Computed values

At the SCAN0 level, ordered MgCu$_{2}$Si$_{0.5}$Ge$_{0.5}$S$_{3}$Se (Cm) (remark: doubtful: it includes the strain energy of another functional's geometry) shows an excess enthalpy over a mechanical mixture of Cm MgCu$_{2}$SiS$_{3}$Se and Cm MgCu$_{2}$GeS$_{3}$Se of 0.632 meV/atom.